Calculated properties

r2SCAN+rVV10 predicts that a Sc substitutional on Al in indium aluminum arsenide (In₃AlAs₄) (space group P4̄3m) (ordered alloy) has a Bader charge of the Sc atom (defect charge 0) of 1.69 e. r2SCAN+rVV10 gives a top Sc atom (originally bonded to 5 F) carrying 1 DME (DME = 1,2-dimethoxyethane) on fivefold site of ScF₃(100) (A = 1.62 nm² per surface cell) (remark: includes a rearrangement of the surface) a Bader charge of the Sc atom of 2.27 e, a total Bader charge of the ligands of 0.14 e, an outward displacement of the Sc atom of 0.05 Å, a length of the Sc atom's shortest bond to the surface of 1.96 Å and a number of the Sc atom's remaining bonds to the surface of 5. r2SCAN gives a Sc substitutional on Pb in lead zirconium titanium oxide (Pb₂ZrTiO₆) (space group R3m) (substitutional site 3a, coordination number 9 with O ligands, mean bond length at the site 2.77 Å) a Bader charge of the Sc atom (defect charge +1) of 2.09 e.